Computed values

## (1 0 1)-oriented HgAuTeF surface (P21/m)
r2SCAN meta-GGA results
surface energy γ: 0.17 J m-2

## HfTaN (P4/nmm)
DFT (PBEsol) results
shear modulus of elasticity: 109 GPa
Young modulus: 284 GPa

## Ta5Ga3 (I4/mcm), (112) surface
r2SCAN meta-GGA results
surface energy γ: 2.49 J m-2

## BiSc(PO4)2 (I-4m2), temperature: 300, grain: 20
DFT (PBEsol) results
phonon contribution to the thermal conductivity along c at 300 K (Peierls–Boltzmann equation, GGA-PBEsol): 3.97 W m⁻¹ K⁻¹

## Li4GaSbO6 (C2)
DD-RSH-CAM with spin-orbit coupling results
theoretical smallest vertical gap relative to the band gap Eg, both from DD-RSH-CAM: 0.14 eV

## (1 0 -1)-oriented Pb2Te3 surface (C2/c)
r²SCAN+rVV10 results
surface energy γ: 0.31 J m-2

## AgHg2BS4 (Pmn21)
r²SCANh results
volume: 20.7 Å³ per atom

## Sr2FeAl3O8 (P21)
r2SCAN meta-GGA results
ρ: 3.72 g cm⁻³
signed distance to the hull of all other phases (positive above): 30 meV/atom
atomisation energy per atom: 5.99 eV/atom

## BiNiSe (P213)
r²SCAN+rVV10 results
ρ: 9.72 g cm⁻³
signed distance to the hull of all other phases (positive above): -1 meV/atom
atomisation energy per atom: 3.66 eV/atom
density of states at the Fermi level: 0.49 per eV per atom

## Zr2NiAl3 (R-3m)
DFT (PBEsol) results
shear modulus of elasticity: 81 GPa
Young modulus: 202 GPa

## BaSr2O3 (Immm)
HSE06 hybrid DFT results
magnetization M: 0.00 μB/atom

## P-Ti3AlC
PBEsol, harmonic results
lowest Γ-point optical phonon frequency (PBEsol, negative if imaginary): 227 cm^-1
highest Γ-point phonon frequency without LO-TO splitting (PBEsol): 708 cm^-1
min ωph(q) over cell-doubling q (PBEsol, < 0 if imaginary): -20 cm^-1
largest imaginary phonon frequency from PBEsol (shown as negative, 0 if none): -20 cm^-1
highest phonon frequency calculated with PBEsol: 708 cm^-1